At the r2SCAN level, an intermetallic ScAgZn2(110) slab (space group F-43m) (11.3 Å thick film) shows a mean nearest-neighbour (NN) spacing of 2.716 Å, a separation of the film's two opposite outermost atomic planes of 9.717 Å and a shortest interatomic contact of 2.635 Å. According to HSE06+D3, a two-dimensional structure of Mo2S2SeTe (space group Cm) (2 monolayers) has a mean nearest-neighbour (NN) spacing of 2.452 Å, a z_max − z_min of the atomic positions of 10.32 Å and an average spacing between neighboring layers of 6.734 Å. According to r2SCAN, the (100) surface of ZrInTe (zirconium indium telluride) (space group I4/mmm) (6.0 Å thick film) has a mean nearest-neighbour (NN) spacing of 2.951 Å, a separation of the film's two opposite outermost atomic planes of 4.865 Å and a shortest interatomic contact of 2.874 Å. At the r2SCAN level, the (001) surface of TaNbC2 (tantalum niobium carbide) (space group I4_1/amd) (4.4 Å thick film) shows a mean nearest-neighbour (NN) spacing of 2.139 Å, a separation of the film's two opposite outermost atomic planes of 2.309 Å and a shortest interatomic contact of 2.112 Å. According to PBEsol, a slab model of the (001) surface of RuNiSi (ruthenium nickel silicide) (around 10 Å in thickness, indices relative to the ordered structure's axes, outermost Ni exchanged for Ir) has a mean nearest-neighbour (NN) spacing of 2.342 Å, a z_max − z_min of the atomic positions of 9.589 Å and a nearest-neighbor distance between a substituted site and the rest of the film of 2.321 Å. At the PBEsol level, an intermetallic MnFeAl2(100) slab (space group I-4m2) (5.4 Å thick film) shows a mean nearest-neighbour (NN) spacing of 2.530 Å, a separation of the film's two opposite outermost atomic planes of 3.695 Å and a shortest interatomic contact of 2.425 Å. At the PBEsol level, the (101) surface of BaMn2Bi2 (space group I4/mmm) (4.3 Å film) (remark: not the ground state) shows a mean nearest-neighbour (NN) spacing of 2.851 Å, a separation of the film's two opposite outermost atomic planes of 3.210 Å and a shortest interatomic contact of 2.679 Å. According to r2SCAN, an intermetallic MgCu6Zn6(10-11) slab (space group P6/mmm) (11.4 Å thick film) has a mean nearest-neighbour (NN) spacing of 2.499 Å, a separation of the film's two opposite outermost atomic planes of 10.17 Å and a shortest interatomic contact of 2.382 Å. At the PBEsol level, the (100) surface of Mn2Fe5Al (space group I4/mmm) (3.9 Å film) (remark: doubtful) shows a mean nearest-neighbour (NN) spacing of 2.345 Å, a separation of the film's two opposite outermost atomic planes of 2.523 Å and a shortest interatomic contact of 2.298 Å. At the r2SCAN level, the (10-10) surface of La3Pt2CuIn3 (space group P-62m) (13.3 Å film) shows a mean nearest-neighbour (NN) spacing of 2.891 Å, a separation of the film's two opposite outermost atomic planes of 11.92 Å and a shortest interatomic contact of 2.736 Å. At the PBEsol level, a slab model of the (110) surface of intermetallic SrCa2Al (around 8 Å in thickness, indices relative to the ordered structure's axes, outermost Ca exchanged for Sc) shows a mean nearest-neighbour (NN) spacing of 3.037 Å, a z_max − z_min of the atomic positions of 6.188 Å and a nearest-neighbor distance between a substituted site and the rest of the film of 2.881 Å. According to r2SCAN, the (001) surface of Ti5Ru6As (titanium ruthenium arsenide) (space group Immm) (12.9 Å thick film) has a mean nearest-neighbour (NN) spacing of 2.573 Å, a separation of the film's two opposite outermost atomic planes of 11.00 Å and a shortest interatomic contact of 2.465 Å.